Computed values

An O atom (neighbours Zn at 2.06 Å (which has 4 O), In at 2.11 Å (6 O), In at 2.23 Å (6 O), In at 2.29 Å (6 O)) in amorphous InGaZnO4 (cooled at 3 K/ps) (defect-free, quenched sample 8, 1 eV broadening, energy scale calibrated to ZnO's measured peak) was studied in r2SCAN with a full core hole (remark: not checked against measurements; a learned potential made the glass), where its peak cross-section of the O K-edge absorption (1st of 4 peaks) equals 1.08 Mb, its peak cross-section of the O K-edge absorption (2nd of 4 peaks) equals 0.71 Mb, its peak cross-section of the O K-edge absorption (3rd of 4 peaks) equals 0.74 Mb and its peak cross-section of the O K-edge absorption (4th of 4 peaks) equals 0.37 Mb.